Calculated properties

Task: estimate the PBEsol result for Nb2MoRu4Ir (P4/mmm).
Answer: average DOS within approximately ±0.2 eV of the Fermi level 1.057 states/eV per atom, modulus of rigidity (Hill average) 127.3 GPa, VRH-averaged elastic modulus E 333.6 GPa, elastic stiffness constant C11 403.4 GPa, elastic stiffness constant C12 241.9 GPa and elastic stiffness constant C13 230.0 GPa

Task: estimate the PBEsol result for TaNiCuSi₂ (I4̄m2, No. 119).
Answer: elastic stiffness constant C33 298.6 GPa, elastic stiffness constant C44 86.83 GPa, Poisson's ratio from the Hill-averaged bulk and shear moduli 0.337, longitudinal sound velocity v_l (polycrystalline) 5.709 km/s, isotropic aggregate V_S 2.830 km/s and Θ_D (elastic) 403.7 K

Task: estimate the PBEsol+DMFT result for Co3PtN (Pm-3m) (-2% biaxial strain in the (001) plane).
Answer: max. long-lived d moment (PM state) 0.882 μ_B, maximum instantaneous local moment of a d shell 1.639 μ_B and quasiparticle mass enhancement 2.305

Q: What does MACE-MPA-0 (machine-learned potential) give for Mg₂Sc₂Ni (I4/mmm, No. 139) ((001) plane strained biaxially by -2%)?
A: The energy difference ΔE with respect to the unstrained lattice is 4.597 meV/atom and the direction-averaged in-plane stress σ_ip (positive for tension) is -1.805 GPa.

Q: What does PET-MAD-S 1.6 (machine-learned potential) give for MgHgZn₃Te₅ (R3m, No. 160)?
A: The elastic stiffness constant C44 is 15.50 GPa, the Poisson's ratio from the Hill-averaged bulk and shear moduli is 0.309, the longitudinal sound velocity v_l (polycrystalline) is 3.418 km/s, the isotropic aggregate V_S is 1.798 km/s and the Θ_D (elastic) is 190.8 K.

Task: estimate the HSE06+D3(BJ) result for Y₂OS₂ (Cmc2₁, No. 36).
Answer: compression modulus 104 GPa

Q: What does r2SCAN give for IrCoCuAl₃ (P4mm, No. 99)?
A: The average DOS within approximately ±0.4 eV of the Fermi level is 0.210 states/eV per atom, the spin polarisation near the Fermi level is 1.75 % and the maximum site-projected spin moment is 0.754 μ_B.

Q: What does r2SCAN give for Hg₅SSe₄ (I4/mmm, No. 139)?
A: The wavenumber of the lowest-lying optical phonon at the Brillouin zone centre (negative if imaginary) is 24.72 1/cm.